With DFT-r2SCAN, we obtain for YCuSnSe3 (P21/m) an electrons per atom (filled shells, Y 4d) of 1.9, an electrons per atom (filled shells, Cu 3d) of 9.8, a band centre from the valence band top (filled shells, Cu 3d) of -2.06 eV, an electrons per atom (filled shells, Sn 5s) of 1.9, a band centre from the valence band top (filled shells, Sn 5s) of -6.01 eV and an electrons per atom (filled shells, Sn 5p) of 1.5.
With DFT-r2SCAN, we obtain for nickel germanide (P6/mmm) an electrons per atom (filled shells, Ni 3d) of 8.9, a band centre from the Fermi level (filled shells, Ni 3d) of -2.59 eV, an electrons per atom (filled shells, Ge 4s) of 1.5, a band centre from the Fermi level (filled shells, Ge 4s) of -9.38 eV, an electrons per atom (filled shells, Ge 4p) of 2.8 and a band centre from the Fermi level (filled shells, Ge 4p) of -4.32 eV.
With DFT-r2SCAN, we obtain for α-CuMoO4 (P-1) an electrons per atom (filled shells, Cu 3d) of 9.1, a band centre from the valence band top (filled shells, Cu 3d) of -2.03 eV, an electrons per atom (filled shells, Mo 4d) of 3.4, a band centre from the valence band top (filled shells, Mo 4d) of -4.70 eV, an electrons per atom (filled shells, O 2p) of 4.8 and a band centre from the valence band top (filled shells, O 2p) of -3.30 eV.
With DFT-r2SCAN, we obtain for Zr5Ge3 (I4/mcm) an electrons per atom (filled shells, Zr 4d) of 3.1, a band centre from the Fermi level (filled shells, Zr 4d) of -1.59 eV, an electrons per atom (filled shells, Ge 4s) of 1.3, a band centre from the Fermi level (filled shells, Ge 4s) of -8.82 eV, an electrons per atom (filled shells, Ge 4p) of 3.0 and a band centre from the Fermi level (filled shells, Ge 4p) of -2.78 eV.